Calculated properties

formula & system & theory & remark & result \\
\hline
(H$_{2}$)_i in a-InGaO (In:Ga = 2:1) & averaged over sites neighbouring voids & HSE06 (relaxed in HSE06) & a learned potential made the glass; not checked against measurements & lowest one-step dissociation barrier of H$_{2}$ to M–H and O–H (charge 0) 0.72 eV; lowest activation barrier ΔE‡ for single-step H$_{2}$ migration (charge 0) 1.19 eV \\
an O vacancy holding one H in amorphous In-Ga oxide (In:Ga = 1:2) & mean over 4 sites with 1 In + 2 Ga around the site & DFT-HSE06 & a learned potential made the glass; not checked against measurements & lowest barrier for a single H hop between metal atoms, charge state +1 1.00 eV \\
interstitial H$_{2}$ in a-InGaZnO$_{4}$ & averaged over sites neighbouring voids & HISS & a learned potential made the glass; not checked against measurements & lowest one-step dissociation barrier of H$_{2}$ to M–H and O–H (charge 0) 0.58 eV; lowest activation barrier ΔE‡ for single-step H$_{2}$ migration (charge 0) 0.97 eV \\
substitutional hydrogen on an oxygen site, H_O, in amorphous indium gallium zinc oxide (In:Ga:Zn = 5:1:6) & mean over 3 sites with 1 In + 1 Ga + 1 Zn around the site & DFT-HSE06 & a learned potential made the glass; not checked against measurements; in r2SCAN it would probably ionise first at some sites & lowest single-hop barrier from metal-bound H to hydroxyl, charge state +1 1.06 eV; lowest barrier for a single H hop between metal atoms, charge state +1 1.28 eV \\
hydrogen interstitial (H_i) in a-In-Ga-Zn-O with In:Ga:Zn = 1:1:2 & avg. over sites & HISS & a learned potential made the glass; not checked against measurements; in r2SCAN it would probably ionise first at some sites & lowest barrier for a single H hop between metal atoms, charge state -1 0.88 eV \\
interstitial H in amorphous In-Ga-Zn oxide (In:Ga:Zn = 2:3:1) & mean over sites & DFT-r2SCAN & a learned potential made the glass; not checked against measurements; in r2SCAN it would probably ionise first at some sites & lowest barrier for a single H hop between metal atoms, charge state -1 0.92 eV \\